Simulation summary

Formula & Space group & Case & Method & Remark & Result \\
\hline
CaMg2Bi2 & P-3m1 & (11-20) surface, 4.7 Å film & HSE06@PBE & - & computed E$_{gap}$ 1.69 eV \\
SnSiGe$_{2}$ & R3m & - & PBE & doubtful & D(E) averaged from about 0.2 eV below to about 0.2 eV above E$_{F}$ 0.054 states/eV per atom \\
L12 TiPd$_{3}$ (111) & - & 4.5 Å thick layer & PBE & - & workfunction 4.95 eV \\
SnZnS$_{2}$ & R3m & nanosheet, 2 monolayers & PBE0@PBE & doubtful & ionization potential 6.20 eV \\
Sc$_{2}$AlInSi$_{4}$O$_{14}$ & C2 & - & PBEsol & - & hole effective mass (harmonic mean over directions) 2.665 m_0; G$_{H}$ 57.09 GPa; Young's modulus E in the Hill approximation 153.5 GPa; highest Γ-point phonon frequency of the simulation cell 1106 1/cm; excess enthalpy over a mechanical mixture of C2 ScInSi$_{2}$O$_{7}$ and C2 ScAlSi$_{2}$O$_{7}$ 13.14 meV per atom; Voigt-Reuss-Hill Poisson ratio ν$_{VRH}$ 0.345 \\
Al$_{4}$PAs$_{2}$Sb & Pmm2 & neutral vacant antimony site, 32-atom cell, chemical potentials of the pure elements & r2SCAN & - & defect formation enthalpy ΔH$_{f}$ 3.22 eV \\
Al$_{3}$GaPAs$_{2}$Sb & Cm & - & PET-OMat-S (machine-learned potential) & - & G$_{H}$ 36.75 GPa; Young's modulus E in the Hill approximation 92.16 GPa; highest Γ-point phonon frequency of the simulation cell 373.6 1/cm; excess enthalpy over a mechanical mixture of P$\bar{4}$2m Ga$_{4}$PAs$_{2}$Sb and P$\bar{4}$2m Al$_{4}$PAs$_{2}$Sb 0.737 meV per atom; Voigt-Reuss-Hill Poisson ratio ν$_{VRH}$ 0.254; Vickers hardness H$_{V}$ from an empirical formula 5.549 GPa \\
Cr$_{3}$FeO$_{6}$ & R3 & neutral iron self-interstitial, 40 atoms per supercell & PBE & - & net spin magnetic moment per cell 5.995 μ_B; largest on-site spin moment 3.580 μ_B \\